{"formula": "WLu6O12", "sg": "No. 148", "xc": "r²SCAN", "elongation of the equilibrium shape": 1, "flatness of the equilibrium shape": 1.18, "share of the equilibrium shape on its main form of face [%]": 63, "mean surface energy of the equilibrium shape [J/m²]": 1.08, "formation energy of a 5 nm particle [eV per atom]": -3.475, "sphericity of the equilibrium shape": 0.86}
{"formula": "HfBaSi3O9", "sg": "No. 150", "xc": "r²SCAN", "remark": "with most of the surface rearranged", "elongation of the equilibrium shape": 1.65, "flatness of the equilibrium shape": 1, "share of the equilibrium shape on its main form of face [%]": 64, "mean surface energy of the equilibrium shape [J/m²]": 0.86, "formation energy of a 5 nm particle [eV per atom]": -3.145, "sphericity of the equilibrium shape": 0.90}
{"formula": "KBa3Sn2TaO10", "sg": "I4mm", "xc": "r²SCAN", "elongation of the equilibrium shape": 1, "share of the equilibrium shape on its main form of face [%]": 59, "formation energy of a 5 nm particle [eV per atom]": -2.575}
{"formula": "Zr5O2N5", "sg": "C2/m", "xc": "r²SCAN", "elongation of the equilibrium shape": 1.01, "flatness of the equilibrium shape": 1.23, "share of the equilibrium shape on its main form of face [%]": 23, "mean surface energy of the equilibrium shape [J/m²]": 1.58, "formation energy of a 5 nm particle [eV per atom]": -2.116, "sphericity of the equilibrium shape": 0.91}
{"formula": "RhLa5Te4", "sg": "No. 12", "xc": "r2SCAN+rVV10", "elongation of the equilibrium shape": 1.05, "flatness of the equilibrium shape": 1.14, "share of the equilibrium shape on its main form of face [%]": 61, "mean surface energy of the equilibrium shape [J/m²]": 0.60, "formation energy of a 5 nm particle [eV per atom]": -1.426}
{"formula": "Ti3KN4", "sg": "No. 194", "xc": "r²SCAN", "elongation of the equilibrium shape": 1, "flatness of the equilibrium shape": 2.33, "share of the equilibrium shape on its main form of face [%]": 56, "mean surface energy of the equilibrium shape [J/m²]": 0.96, "formation energy of a 5 nm particle [eV per atom]": -1.429}
{"formula": "ordered Hf0.5Zr1.5C", "sg": "No. 164", "xc": "r²SCAN", "elongation of the equilibrium shape": 1, "flatness of the equilibrium shape": 1.37, "share of the equilibrium shape on its main form of face [%]": 54, "mean surface energy of the equilibrium shape [J/m²]": 1.76, "formation energy of a 5 nm particle [eV per atom]": -0.443, "sphericity of the equilibrium shape": 0.88}
{"formula": "IrLa2Ba", "sg": "No. 160", "xc": "r2SCAN+rVV10", "elongation of the equilibrium shape": 1, "flatness of the equilibrium shape": 1.59, "share of the equilibrium shape on its main form of face [%]": 36, "mean surface energy of the equilibrium shape [J/m²]": 0.61, "sphericity of the equilibrium shape": 0.88}
{"formula": "Ru3TiO8", "sg": "No. 71", "xc": "r²SCAN", "elongation of the equilibrium shape": 1.15, "flatness of the equilibrium shape": 1.21, "share of the equilibrium shape on its main form of face [%]": 37, "mean surface energy of the equilibrium shape [J/m²]": 1.28, "formation energy of a 5 nm particle [eV per atom]": -1.570, "sphericity of the equilibrium shape": 0.89}
{"formula": "B20 ruthenium monosilicide", "xc": "r2SCAN+rVV10", "elongation of the equilibrium shape": 1, "flatness of the equilibrium shape": 1, "mean surface energy of the equilibrium shape [J/m²]": 2.67, "formation energy of a 5 nm particle [eV per atom]": -0.397}
{"formula": "BiSbO3", "sg": "No. 33", "xc": "r²SCAN", "elongation of the equilibrium shape": 1.76}
{"formula": "Co2FeB", "sg": "No. 62", "xc": "r²SCAN", "elongation of the equilibrium shape": 1.01, "flatness of the equilibrium shape": 1.04, "share of the equilibrium shape on its main form of face [%]": 20, "mean surface energy of the equilibrium shape [J/m²]": 2.66, "formation energy of a 5 nm particle [eV per atom]": 0.017, "sphericity of the equilibrium shape": 0.97}
{"formula": "Hf5Tl2B8", "sg": "P-6m2", "xc": "r²SCAN", "elongation of the equilibrium shape": 1, "flatness of the equilibrium shape": 5.85, "share of the equilibrium shape on its main form of face [%]": 75, "mean surface energy of the equilibrium shape [J/m²]": 0.89, "formation energy of a 5 nm particle [eV per atom]": -0.679, "sphericity of the equilibrium shape": 0.58}
{"formula": "Bi3Sc4Te", "sg": "No. 65", "xc": "r2SCAN+rVV10", "elongation of the equilibrium shape": 1.06, "flatness of the equilibrium shape": 1, "mean surface energy of the equilibrium shape [J/m²]": 0.62, "formation energy of a 5 nm particle [eV per atom]": -0.832, "sphericity of the equilibrium shape": 0.81}
{"formula": "HgCdZn2Ti9N8", "sg": "R3m", "xc": "r²SCAN", "elongation of the equilibrium shape": 1, "flatness of the equilibrium shape": 3.49, "share of the equilibrium shape on its main form of face [%]": 64, "mean surface energy of the equilibrium shape [J/m²]": 0.91, "formation energy of a 5 nm particle [eV per atom]": -1.393, "sphericity of the equilibrium shape": 0.68}
{"formula": "Sc4AsS4", "sg": "No. 87", "xc": "r²SCAN", "elongation of the equilibrium shape": 1, "flatness of the equilibrium shape": 1.36, "share of the equilibrium shape on its main form of face [%]": 57, "mean surface energy of the equilibrium shape [J/m²]": 0.62, "formation energy of a 5 nm particle [eV per atom]": -1.892, "sphericity of the equilibrium shape": 0.82}
{"formula": "ZnHf4N2", "sg": "No. 63", "xc": "r²SCAN", "elongation of the equilibrium shape": 1.09, "flatness of the equilibrium shape": 1.01, "share of the equilibrium shape on its main form of face [%]": 43, "mean surface energy of the equilibrium shape [J/m²]": 2.08, "formation energy of a 5 nm particle [eV per atom]": -0.986, "sphericity of the equilibrium shape": 0.92}
{"formula": "Ti6ON", "sg": "No. 163", "xc": "r²SCAN", "elongation of the equilibrium shape": 1.13, "flatness of the equilibrium shape": 1, "share of the equilibrium shape on its main form of face [%]": 42, "mean surface energy of the equilibrium shape [J/m²]": 2.18, "formation energy of a 5 nm particle [eV per atom]": -1.062, "sphericity of the equilibrium shape": 0.94}
{"formula": "Pd16S7", "sg": "I-43m", "xc": "r²SCAN", "elongation of the equilibrium shape": 1, "flatness of the equilibrium shape": 1, "mean surface energy of the equilibrium shape [J/m²]": 1.08, "formation energy of a 5 nm particle [eV per atom]": -0.185, "sphericity of the equilibrium shape": 0.97}
{"formula": "Ti6Sc13RbS32", "sg": "No. 10", "xc": "r2SCAN+rVV10", "elongation of the equilibrium shape": 1.08, "flatness of the equilibrium shape": 3.1, "share of the equilibrium shape on its main form of face [%]": 62, "mean surface energy of the equilibrium shape [J/m²]": 0.39, "formation energy of a 5 nm particle [eV per atom]": -1.831, "sphericity of the equilibrium shape": 0.71}
{"formula": "Sc9Sb3N8", "sg": "No. 164", "xc": "r²SCAN", "elongation of the equilibrium shape": 1, "share of the equilibrium shape on its main form of face [%]": 95}
{"formula": "sillenite-type GaBi12O20", "xc": "r²SCAN", "remark": "with most of the surface rearranged", "elongation of the equilibrium shape": 1, "flatness of the equilibrium shape": 1, "mean surface energy of the equilibrium shape [J/m²]": 0.47, "formation energy of a 5 nm particle [eV per atom]": -1.253, "sphericity of the equilibrium shape": 0.97}
{"formula": "Ti24CsO6N21", "sg": "No. 8", "xc": "r²SCAN", "elongation of the equilibrium shape": 1, "flatness of the equilibrium shape": 5.64, "share of the equilibrium shape on its main form of face [%]": 75, "mean surface energy of the equilibrium shape [J/m²]": 0.72, "formation energy of a 5 nm particle [eV per atom]": -2.060, "sphericity of the equilibrium shape": 0.57}
{"formula": "Ag13Te", "sg": "No. 63", "xc": "r2SCAN+rVV10", "elongation of the equilibrium shape": 1, "flatness of the equilibrium shape": 2.4, "share of the equilibrium shape on its main form of face [%]": 53, "mean surface energy of the equilibrium shape [J/m²]": 0.74, "formation energy of a 5 nm particle [eV per atom]": 0.118, "sphericity of the equilibrium shape": 0.80}